DFT results

DFT (LDA) run on Ti2CoAl8 (space group P4/mmm, #123) finished: volume per atom = 14.8 Å³/atom
r2SCAN+rVV10 run on 4H-SnS2 (space group P63mc), +4.5% biaxial strain in the (0001) plane finished: volume per atom = 24.2 Å³/atom
DFT (r2SCAN) run on Ga6AlN7 (space group R3m) finished: volume per atom = 11.2 Å³/atom
DFT (r2SCAN) run on SrSe2 (space group C2/c, #15) finished: volume per atom = 29.5 Å³/atom
PET-MAD-S 1.6 (machine-learned potential) run on Ag2PbSnS2Se2 (space group C2, #5) finished: volume per atom = 26.1 Å³/atom
PET-MAD-S 1.6 (machine-learned potential) run on InGaZnO4 (space group R3m) finished: volume per atom = 11.6 Å³/atom
DFT (r2SCAN) run on SrCu2 (space group P6/mmm) finished: volume per atom = 22.1 Å³/atom
DFT (r2SCAN) run on InSbTe2 (space group C2/m, #12) finished: volume per atom = 32.1 Å³/atom
SevenNet-l3i5 (machine-learned potential) run on BaYF5 (space group P4/mmm, #123), -1.5% (001) biaxial strain finished: volume per atom = 14.5 Å³/atom
MACE-MPA-0 (machine-learned potential) run on HfSiSe4 (space group I41/amd, #141) finished: volume per atom = 25.8 Å³/atom
DFT (PBEsol) run on GaSbNP (space group P3m1) finished: volume per atom = 18.7 Å³/atom
MACE-MPA-0+D3(BJ) (machine-learned potential) run on AgHg2I5 (space group P1) finished: volume per atom = 39.0 Å³/atom
DFT (PBEsol) run on LiHfPtIn (space group F-43m, #216) finished: volume per atom = 16.6 Å³/atom
hybrid DFT (HSE06) run on TiRhCuGa (space group F-43m, #216), -2.4% (111) biaxial strain finished: volume per atom = 13.5 Å³/atom
DFT (PBEsol) run on LaAlSe2 (space group P21/m, #11) finished: volume per atom = 23.4 Å³/atom
PET-OMat-S (machine-learned potential) run on BeZn3Te3S (space group Cm, #8) finished: volume per atom = 25.2 Å³/atom
PET-OMat-S (machine-learned potential) run on Si2GeSn (space group P3m1), -1% biaxial strain in the (10-10) plane finished: volume per atom = 24.4 Å³/atom
r2SCAN+SOC run on Nb4RuAlC2 (space group P-6m2, #187) finished: volume per atom = 14.2 Å³/atom
DFT (r2SCAN) run on Ge2As2O (space group Cmc21, #36) finished: volume per atom = 21.7 Å³/atom
DFT (r2SCAN) run on SnCd3S2Se2 (space group R3m) finished: volume per atom = 22.6 Å³/atom
rVV10 run on ZrVBr6 (space group P-31m, #162), at 3 GPa finished: volume per atom = 26.5 Å³/atom
GFN1-xTB (tight binding) run on AlP (space group P42/mnm, #136) finished: volume per atom = 22.5 Å³/atom
DFT (r2SCAN) run on Al4P3Sb (space group Amm2), +1% uniaxial strain along [100] finished: volume per atom = 22.7 Å³/atom
hybrid DFT (HSE06) run on MgZn3Te4 (space group R3m, #160) finished: volume per atom = 30.2 Å³/atom